First-principles data

formula, case, theory, remark, mean Born effective charge of Sc [e], mean Born effective charge of Hf [e], mean Born effective charge of V [e], mean Born effective charge of O [e]
t-phase HfO2 (space group P42/nmc) with 9.38 cation% Sc and 9.38 cation% V, "fully relaxed, single Hf26Sc3V3O64 SQS", r²SCAN+rVV10, "the tetragonal cell is distorted, and is tetragonal only on average; the cell is held, and may deform if free", 4.08, 5.32, 5.04, -2.59